Q: What does DFT (r2SCAN) give for C diffusion along the Σ5 (210)[001] symmetric tilt grain boundary in bcc Mo (remark: this method missed its lab check)?
A: The energy of the substitutional C above the most stable state of C there is 0.29 eV and the energy of the interstitial C above the most stable state of C there is 0.00 eV.